Formula & Symmetry & Method & Polycrystalline P-wave velocity [km/s] & Polycrystalline transverse sound velocity [km/s] & θD^el [K] \\
\hline
Pd6AgAu3Sn2 & Cm & PBEsol & 4.161 & 1.908 & 253.3 \\
Ba2AlGa3O8 & P1 & HSE06 & 5.019 & 2.640 & 351.5 \\
Be4SeO7 & F-43m & PET-OMat-S+D3(BJ) (machine-learned potential) & 9.888 & 5.862 & 944.8 \\
YCu4Ga & Cmmm & PBEsol & 5.022 & 2.643 & 359.1 \\